According to PBE, Li8MnAg4 (Fmm2) has a cell length a of 13.48 Å, a lattice parameter b of 13.54 Å and a lattice parameter c of 9.644 Å.
Experiment gives NaFeO2 (P41212) a = 5.621, c = 7.365 Å (γ, 1273 K, neutron powder diffraction). Experiment gives NaFeO2 (phase not stated) a density of 4.05 g/cm³. According to PBEsol, γ-sodium ferrite (started as P41212) (remark: not the ground state) has a cell length a of 5.550 Å, a lattice parameter c of 7.289 Å, a mass density of 3.279 g/cm3, a ⟨dNN⟩ of 1.975 Å and a shortest Fe nearest-neighbor distance of 1.872 Å.